r2SCAN meta-GGA gives Sc<sub>3</sub>RhZn<sub>2</sub> [Cmmm, #65] a magnetic moment per atom of 0.00 μB per atom.
r2SCAN meta-GGA predicts that the TbFe₂Al(112̄4) surface [P3̄m1] has a surface energy γ of 1.53 J/m^2.
r2SCAN meta-GGA predicts that CrNbO<sub>4</sub> [Pbcn, #60] has an average volume per atom of 10.6 Å3/atom.
r²SCAN+rVV10 predicts that ordered Ga<sub>0.125</sub>Al<sub>0.875</sub>P [F-43m, #216] has a formation energy per atom of -0.70 eV/atom.
r2SCAN meta-GGA gives Ti5B6 [Cmmm] a magnetic moment per atom of 0.00 μB per atom.
the study of a molecule's splitting in DFT (r²SCAN, on a path from the gas that only a learned potential relaxed) gives PdIrO<sub>4</sub>(10-1) [P2/m, #10] (remark: on (10−1)) a kinetic barrier to dissociative adsorption of H<sub>2</sub> gas with the r2SCAN meta-GGA of 0 eV.
r2SCAN meta-GGA predicts that NbZn3 [I4/mmm] has a crystallographic density D<sub>x</sub> of 7.90 g/cm3, an E<sub>coh</sub> per atom of 2.62 eV/atom and a DOS(E<sub>F</sub>) of 0.52 per eV per atom.
r2SCAN meta-GGA gives the neutral Co vacancy (Vac<sub>Co</sub>) in VCoPt<sub>2</sub> [P4/mmm, #123] a change in total cell magnetization due to one vacancy of 1.44 μB.